Computed values

O<sub>16</sub>Sr<sub>2</sub>Te<sub>7</sub> (No. 5), (100) surface plane / r²SCAN / surface energy σ: 0.44 J/m2